compound  space group  system  functional  remark  maximum change in position of a host atom [Å]
WP2  C2/m  neutral Cu interstitial, 36-atom cell  r²SCAN  -  0.274
HfVAl2  P4/mmm, No. 123  C_i (q = 0), cell size N_atoms = 32  r²SCAN  -  0.168
KNaMg2P2  P4mm, No. 99  Mg_i (q = 0), cell size N_atoms = 24  r²SCAN  -  1.736
Hf5SSe9  P3m1, No. 156  Cu_i (q = 0), cell size N_atoms = 60  r2SCAN+D3(BJ)  -  0.179
La2CdZnAs2O2  P-4m2, No. 115  As_Zn (q = 0), cell size N_atoms = 32  r²SCAN  -  0.204
Y2PtSi  Amm2, No. 38  Vac_Si (q = 0), cell size N_atoms = 24  r²SCAN  -  0.105
CsGaP  Immm, No. 71  H_i (q = 0), cell size N_atoms = 30  r²SCAN  -  0.319
Mn2PtNi9  Cmmm, No. 65  C_i (q = 0), cell size N_atoms = 24  PBEsol  -  0.079
Sn4S4Se3Te  Pm, No. 6  Li_i (q = 0), cell size N_atoms = 24  r2SCAN+D3(BJ)  -  0.215
Sr3Fe2O4Cl2  I4/mmm, No. 139  H_i (q = 0), cell size N_atoms = 33  r²SCAN  -  0.398
TaW3S3Se5  Cm, No. 8  Ta_i (q = 0), cell size N_atoms = 24  r2SCAN+rVV10  doubtful: the cells may differ in a second way, such as a distortion that only some of them made, so their differences needn't come from the stated change  0.884
Ga8N3P3Sb2  Pm  neutral Ga vacancy (site 2 of 8), 32-atom cell  PBEsol  -  1.019